At the harmonic transition-state theory on r²SCAN+rVV10//rev-vdW-DF2 level, the reaction Ir(Me-amd)(CO)2* → Ir(CO)2* + Me-amd* on Ir(111) precovered with 23.0 B per nm² (1.61 nm² cell, Me-amd: N,N'-dimethylacetamidinate) (remark: the same calculation in rev-vdW-DF2 missed its lab check on clean surfaces' barriers; the layer has a lower arrangement that the search missed; the barrier may be far too high, as the path may not begin at the reactant's lowest pose; the search may have missed a lower arrangement of the layer; DFT didn't follow the whole path; may be too fast, as any rise to the separated fragments isn't counted) shows a log10(k_f/s⁻¹) at 200 °C of 0.8, a log10(k_f/s⁻¹) at 300 °C of 2.9, a log10(k_f/s⁻¹) at 400 °C of 4.4 and a log10 of the fraction of gas-phase collisions with the surface that lead to reaction at 300 °C of 0.0.
At the harmonic transition-state theory on optB88-vdW//rev-vdW-DF2 level, the Si2Cl6* → SiCl2SiCl3* + Cl* step on Si-terminated Mo3Si(110) at a CO precoverage of 3.0 nm⁻² (cell cross-section 1.35 nm^2) (remark: the same calculation in rev-vdW-DF2 missed its lab check on clean surfaces' barriers; any barrier to entering the layer is left out; DFT didn't follow the whole path; may be too fast, as any rise to the separated fragments isn't counted) shows a log10 of the reactive sticking probability at 300 °C, assuming no blocking by the layer of -0.1.
At the optB88-vdW on rev-vdW-DF2 geometries level, an ordered monolayer of the phosphonic acid C12H11O3P (R-PO(OH)2 → RPO3H* + ½ H2, R = biphenyl-4-yl) on adsorbate-free RuAl(110) (remark: this kind of calculation missed its lab check; r2SCAN+rVV10's magnetism here may be an artefact) shows a packing density with the lower energy per molecule (3.19 vs. 3.99) of 3.19 molecules/nm².
At the DFT-HSE06 level, Cr substitutional at the W site of freestanding single-layer 2H-WTe2 (remark: such values missed their lab check) shows a (+/0) CTL above the VBM of -0.12 eV, a (+/0) CTL below the CBM of 1.64 eV, a charge-state transition energy E(+1/0) on the absolute vacuum scale of -5.11 eV, a (0/−) CTL above the VBM of 1.11 eV, a (0/−) CTL below the CBM of 0.42 eV and a charge-state transition energy E(0/-1) on the absolute vacuum scale of -3.89 eV.
At the DFT-r2SCAN level, an O atom (bonded to 3 Ga; 1.74 Å from the defect) at interstitial H (charge +1; as a hydroxyl; nearest metals Zn at 2.4 Å, Ga at 2.5 Å, Ga at 2.8 Å, Ga at 2.8 Å and Ga at 2.9 Å) in amorphous gallium zinc oxide with an atomic Ga:Zn ratio of 2:1 (remark: such values missed their lab check; a learned potential made the glass; includes a lasting rearrangement of the glass) shows a C_Q (e²qQ/h) of ¹⁷O of 4.17 MHz and an EFG tensor asymmetry of 0.36.
According to DFT-r2SCAN, an O atom (neighbours Ga at 1.85 Å (which has 4 O), Ga at 1.92 Å (5 O), Ga at 2.09 Å (5 O); 3.06 Å from the defect) at an O vacancy holding one H (charge +1; as H on metal; the missing O was bonded to 1 In, 1 Ga and 1 Zn; nearest metals Ga at 1.9 Å, In at 2.2 Å, Zn at 2.2 Å, Ga at 3.4 Å and Ga at 3.6 Å) in amorphous In-Ga-Zn oxide (In:Ga:Zn = 1:4:1) (remark: such values missed their lab check; a learned potential made the glass) has a C_Q (e²qQ/h) of ¹⁷O of 4.85 MHz and an EFG tensor asymmetry of 0.29.
At the RPBE//rev-vdW-DF2 level, Zn(C2H5)2 adsorbed on Mo(110) with an Br precoverage of 5.3 nm⁻² (cell cross-section 1.12 nm^2) (remark: the same calculation in rev-vdW-DF2 missed its lab check on clean surfaces; the layer rearranges into a higher form than its reference, and a lower one may exist; an adsorbed state may be short-lived; it may split as it lands) shows an adsorption energy difference from the bare surface (positive if weaker) of 1.01 eV.
According to LAK on r²SCAN geometries, an H on metal at an O vacancy holding two H (charge 0) in amorphous In-Ga-Zn-O (In:Ga:Zn = 10:1:1) (remark: such values missed their lab check, which had only other elements; a learned potential made the glass; some sites include a lasting rearrangement of the glass) has an unsigned quadrupolar coupling C_Q of the ²H nucleus, average of 14 sites of 0.059 MHz, a smallest absolute ²H quadrupole coupling constant C_Q among 14 sites of 0.029 MHz, a max abs(C_Q) for ²H over 14 sites of 0.088 MHz and a site-to-site variation in the absolute ²H quadrupole coupling constant C_Q (1σ, 14 sites) of 0.017 MHz.